Compound  Space group  System  Method  Remark  Result
ScHfZr2N  P2/m  Ti substituting for Zr, 1 in 12  r2SCAN+SOC  doubtful: it includes the strain energy of another functional's geometry  substitution energy 0.28 eV
TaFeGe(11-20) slab  P6_3mc  6.1 Å film  GGA-PBEsol  doubtful  work function 4.67 eV
YRuO3(001) slab  Pnma  10.2 Å film  HSEsol  doubtful: a missing or small moment may come from starting with too little spin, or none  largest spin moment on one atom 0.716 μB
KCl2(010) slab  C2/m  8.7 Å film  HLE17  -  electron affinity 5.25 eV
L12 AuCu3  Pm-3m  Pd substituting for Au, 1 in 8  r²SCAN  -  lattice constant a 3.727 Å; mean distance from the doped site to its 12 nearest neighbours 2.613 Å; change in volume per atom -0.771 %
YCu2Si2  -  slab cut parallel to the (100) plane, about 8 Å thick, with Ni for the outermost Cu  HSE  -  density of states within about 0.2 eV of the Fermi level 0.534 states/eV per atom
BaGaGe  P63/mmc  Ca substituting for Ba (site 2 of 2), 1 in 12  GGA-PBEsol  -  density of states within about 0.4 eV of the Fermi level 0.447 states/eV per atom
Nb2SC MAX phase  P63/mmc  neutral C vacancy, 32-atom cell, from the pure elements  PET-OMat-S (machine-learned potential)  -  defect formation energy 1.34 eV
ordered Hf0.5Zr0.5As0.5P0.5(11-20) slab  P-3m1  9.2 Å film  HSE  -  calculated band gap 0.00 eV
CsLa2CuSe4  Cmcm  P substituting for Se (next to 1 Cu), 1 in 16  GGA-PBEsol  -  substitution energy 2.25 eV
ZrTi4S10  P-3m1  As substituting for S (site 3 of 5), 1 in 30  r2SCAN+D3(BJ)  -  lattice constant a 3.469 Å; lattice constant c 28.31 Å; mean distance from the doped site to its 3 nearest neighbours 2.557 Å; change in volume per atom -0.666 %
PtNi3Si4  P21/m  (010) surface, 3.4 Å film  HSE  -  calculated band gap 0.00 eV
MAX-phase Ta2GaC  -  cobalt-for-tantalum substitution (CoTa), 1 in 16  r2SCAN+rVV10  -  density of states within about 0.4 eV of the Fermi level 0.366 states/eV per atom
AgSnBi  F-43m  -  LAK  -  energy of formation 0.23 eV/atom
Pr2Pt2In  P4/mbm  -  GGA-PBEsol  -  energy of formation -0.95 eV/atom
CaLaAgTe3(010) slab  P2_1/m  10.8 Å film  HSE  -  electron affinity 3.79 eV
Ba2AgO3  Immm  nitrogen-for-oxygen substitution (NO) (next to 2 Ag), 1 in 15  r²SCAN  -  lattice constant a 3.759 Å; lattice constant b 4.300 Å; lattice constant c 13.51 Å; mean distance from the doped site to its 2 nearest neighbours 2.115 Å; change in volume per atom 0.090 %
Ta2Co  I4/mcm  aluminum-for-cobalt substitution (AlCo), 1 in 8  AM05  doubtful: the average over energy may be far from the value at the Fermi level itself, and can even change the other way  density of states within about 0.4 eV of the Fermi level 0.969 states/eV per atom
BeHg4Te5  -  slab cut parallel to the (010) plane, about 9 Å thick (on the ordered crystal's own axes)  HSE  -  electron affinity 3.80 eV
ordered HfAs0.5P0.5(11-20) slab  P6_3/mmc  7.4 Å film  HSE  -  work function 4.01 eV
ordered Cd0.2Zn0.8Se0.2Te0.8  Cm  neutral tellurium vacancy defect (VTe) (site 1 of 4), 30-atom cell, from the pure elements  r²SCAN  -  defect formation energy 3.12 eV
SrMg2InSn(100) slab  I4mm  11.7 Å film  BEEF-vdW  -  density of states within about 0.2 eV of the Fermi level 0.336 states/eV per atom
Cs2LiPO4  Cmc2_1  -  DD-r2SCANH  -  calculated widest gap near the Fermi level 8.544 eV; calculated gap between filled and empty levels 8.544 eV
marcasite-type osmium ditelluride(100) slab  -  5.3 Å film  PET-MAD-S 1.6 (machine-learned potential)  -  surface energy 1.61 J/m2